DFT results

At the optB86b-vdW on r²SCAN geometries level, dissolved Ru in hafnium carbide (No. 225) (rich limits set by the pure elements or spontaneous vacancies, ignoring other compounds) (remark: the same calculation in r2SCAN missed its lab check) shows an activation energy for C-vacancy-mediated diffusion at equilibrium under Hf-rich conditions, referenced to the most stable site of 4.11 eV and an equilibrium activation energy Q for diffusion via C vacancies in the C-rich limit, measured from its lowest-energy site of 8.36 eV.

According to r²SCAN, dissolved Sb in zirconium carbide (No. 225) (rich limits set by the pure elements or spontaneous vacancies, ignoring other compounds) (remark: this method missed its lab check) has an activation energy for C-vacancy-mediated diffusion at equilibrium under Zr-rich conditions, referenced to the most stable site of 3.27 eV and an equilibrium activation energy Q for diffusion via C vacancies in the C-rich limit, measured from its lowest-energy site of 5.10 eV.

According to PBEsol on r²SCAN geometries, dissolved Cd in TaC (Fm-3m) (rich limits set by the pure elements or spontaneous vacancies, ignoring other compounds) (remark: the same calculation in r2SCAN missed its lab check) has an activation energy for C-vacancy-mediated diffusion at equilibrium under Ta-rich conditions, referenced to the most stable site of 5.32 eV and an equilibrium activation energy Q for diffusion via C vacancies in the C-rich limit, measured from its lowest-energy site of 6.61 eV.